Computed values

Formula  Functional  Absolute strain in the barrier layer [%]
layer of GaInP2 on −1%-strained GaAs, starting with the cation plane  PBEsol  0.965